Calculated properties

a free-standing (011) slab of polar orthorhombic (Pca21) HfO2 with 3 cation layers (polar axis c, bare, faces named by its polarization as cut) was studied in r2SCAN+rVV10 (remark: not checked against measurements), where its energy of the parent bulk crystal relative to the bulk monoclinic (P21/c) phase equals 44.8 meV per cation.
Within PBEsol on r2SCAN+rVV10 geometries, a free-standing (101) slab of polar orthorhombic (Pca21) ZrO2 with 8 cation layers (polar axis c, with 1 NH3 taken up on each face per 37 Å² cell) (remark: not checked against measurements) is found to have an energy of the parent bulk crystal relative to the bulk monoclinic (P21/c) phase of 52.3 meV per cation.
a substrate-free Hf0.5Zr0.5O2 film 6 cation layers thick, cut parallel to the (110) plane of the tetragonal P42/nmc crystal (indexed on a 3.6 × 3.6 × 5.2 Å cell, Hf and Zr in alternate planes, with 1 NH3 taken up on each face per 26 Å² cell) was studied in PBEsol on r2SCAN+rVV10 geometries (remark: not checked against measurements), where its energy of the parent bulk crystal relative to the bulk monoclinic (P21/c) phase equals 106.6 meV per cation.